Simulation summary

amorphous-phase HfSiO4, reaction Hf-O + H2 → Hf-H + H-O of one molecule with one Hf-O bond, at one 2.24 Å bond picked as typical, with the attacked Hf bonded to 6 O, and the leaving O to 1 Si and 2 Hf at angles of 104° and 127° to the bond by r²SCAN+rVV10 (remark: a learned potential made the glass) → zero-point correction to the energy of the molecule beside the bond before it reacts (relative to the free gas and the empty glass) 0.08 eV
amorphous Si36N22C28H54 (SiCN:H, [H] = 39 at.%), reaction Si-CH3 + NH3 → Si-NH2 + CH4 of one molecule with one Si-CH3 bond, at one 1.86 Å bond picked for a low transition state, with the attacked Si bonded to 2 N and 2 C, and the leaving C to 3 H and 1 Si at angles of 110°, 111° and 112° to the bond by r²SCAN+rVV10 (remark: the glass is a bond-switching model) → zero-point correction to the energy of the molecule beside the bond before it reacts (relative to the free gas and the empty glass) 0.05 eV, zero-point correction to the transition-state energy (relative to the free gas and the empty glass) -0.05 eV, zero-point correction to the reaction energy (from the free gas and the empty glass, with the by-product removed to the gas) 0.00 eV
amorphous SiBCN (hydrogen content 8 at.%, cell composition Si28B24N54C8H10), reaction B-N + HF → B-F + H-N of one molecule with one B-N bond, at one 1.43 Å bond picked as typical, with the attacked B bonded to 3 N, and the leaving N to 3 B at angles of 111° and 123° to the bond by r²SCAN+rVV10 (remark: the glass is a bond-switching model; this glass's gap and easiest reactions may be those of defects) → zero-point correction to the energy of the molecule beside the bond before it reacts (relative to the free gas and the empty glass) 0.06 eV
amorphous-phase Si3N4, reaction Si-N + NH3 → Si-NH2 + H-N of one molecule with one Si-N bond, at one 1.74 Å bond picked as typical, with the attacked Si bonded to 4 N, and the leaving N to 3 Si at angles of 118° and 124° to the bond by r²SCAN+rVV10 (remark: a learned potential made the glass; other bonds change too) → zero-point correction to the energy of the molecule beside the bond before it reacts (relative to the free gas and the empty glass) 0.17 eV